Calculated properties

Formula; Case; Theory; d_min(C–Ir), adsorbate C to surface Ir [Å]; d(C–C) in the adsorbate [Å]; Internal C-H bond length of the adsorbate [Å]
CHC adsorbed on Ir(111) precovered with 3.9 N per nm²; 1.03 nm² cell; rev-vdW-DF2; 1.91; 1.34; 1.09